DFT results

We ran r2SCAN on interstitial oxygen at the (114)/[1$\bar{1}$0] symmetric tilt boundary in WSi$_2$ (C11b structure) (one segregated atom for every 0.82 nm² of boundary) (remark: not checked against measurements) and found that its segregation energy from an interstitial site in bulk WSi2 (negative if bound) (most stable site) is -2.96 eV.

When tetragonal WSi$_2$(110)/TiN(111) CSL heterointerface (Ti-terminated TiN) with interstitial N (1 solute per 0.71 nm², 4:9 surface unit cell match, twist angle 0.2°, TiN strain 1.2% and 0.4%) is calculated with PBEsol (remark: not checked against measurements; an idealized interface, with no sites tried inside the TiN), the segregation energy from an interstitial site in bulk WSi2 (negative if bound) (most stable site) is -3.62 eV.